First-principles data

## cesium lithium indium fluoride (Cs2LiInF6) [R-3m, rhombohedral]
DFT-r2SCAN results
formation energy: -3.00 eV/atom

## cesium mercury chloride (CsHg3Cl6) [I4/mmm, tetragonal]
r²SCAN+rVV10 results
formation energy: -1.01 eV/atom